Simulation summary

formula  symmetry  system  functional  largest on-site spin moment [μB]
EuCdPb  P63mc  (11-20) slab, 5.0 Å film  HSE06  6.983
L12 FePd3  Pm-3m  Ru substituting for Pd, 1 in 24  PBEsol  3.307